## CdSeMoO6, 2D slab
HSE06@PBE results
calculated smallest direct gap: 5.085 eV

## ZrTaCN in P4/mmm, under uniaxial strain of -0.8% in the [001] direction
SevenNet-l3i5 (machine-learned potential) results
energy relative to the unstrained cell: 1.090 meV/atom
uniaxial stress, positive in tension: -3.764 GPa

## LaPdInO4 in I4mm, at 16 GPa
PBE results
remark: doubtful
density of states within about 0.2 eV of the Fermi level: 0.077 states/eV per atom

## CdMgSeTe in P4/mmm
LDA results
density of states within about 0.2 eV of the Fermi level: 0.162 states/eV per atom
mean Fermi velocity: 5.855 10⁵ m/s